Calculations on Sc2RuAg (space group Fm-3m, #225) with r2SCAN yield a modulus of rigidity of 40.8 GPa, a modulus of elasticity of 110 GPa, a ν of 0.35, a ρ of 6.96 g/cm³, a modulus of hydrostatic compression of 122 GPa and a universal elastic anisotropy (AU) of 0.08.
With HSE06, we obtain for C26H19N3O6 (space group C2, #5) a calculated direct gap Eg^dir of 3.15 eV and a bandgap calculated with spin–orbit coupling (SOC) of 3.15 eV.
With r2SCAN, we obtain for Mg4Ga2Al5 (space group P2/m, #10) a resistivity × MFP, worst axis of 10.5 ×10⁻¹⁶ Ω m².
With r2SCAN, we obtain for Cs2Au3H6 (space group C2/m) a NN H–H separation of 0.75 angstrom, a minimum Au–H interatomic distance of 1.64 angstrom and a minimum Cs–H interatomic distance of 3.03 angstrom.
With r2SCAN+U, we obtain for Cs4UCl7 (space group C2/m, #12) an E_form of -2.25 eV atom⁻¹.
Calculations on Mg2AgAu4Zn (space group P4/mmm, #123) with r2SCAN (remark: metallic, and in good metals electrons carry most of the heat) yield a Wiedemann–Franz electronic thermal conductivity at 300 K of 100 W m-1 K-1, a bulk-to-shear modulus ratio of 4.30, a longitudinal acoustic velocity of 3.41 km/s, a shear wave velocity of 1.43 km/s, an average elastic wave velocity vm of 1.62 km/s, a θD of 188 K and an amorphous limit of the lattice thermal conductivity of 0.53 W m-1 K-1.
Calculations on C18H20N6O10 (space group C2, #5) with r2SCAN+rVV10 shifted to the HSE06 gap yield a long-wavelength limit of the optical refractive index n∞ of 1.88, an electronic dielectric constant of 3.54, a real part of the complex refractive index at 589 nm of 2.03, a long-wavelength birefringence of 0.549, a 589 nm birefringence of 0.800 and a direct absorption edge (α = 1 μm⁻¹) of 3.05 eV.
Calculations on Sr2YPd4Ga3 (space group P-4m2) with r2SCAN yield a ħω_p of 3.59 eV, a vF,rms of 4.20 ×10⁵ m/s, an electrical resistivity times electron MFP of 17.3 ×10⁻¹⁶ Ω m², an ωp,min of 2.22 eV, a highest plasma frequency ωp in any direction of 4.11 eV and an electrical resistivity times electron mean free path (ρ·λ) for transport along the best axis of 13.6 ×10⁻¹⁶ Ω m².